Simulation summary

Compound & Symmetry & System & Theory & Remark & Binding energy (positive for attraction) [eV] \\
\hline
copper & Fm$\bar{3}$m, no. 225 & Zr_Cu–Cl_Cu defect pair, 4.59 Å pair in a 108-site cell, parent sites 4.37 Å apart, 2 host atoms common to both first shells & PBEsol on rescaled r²SCAN geometries & the same calculation in r2SCAN missed its lab check on indium's pairs in Cu and Ag & 0.067 \\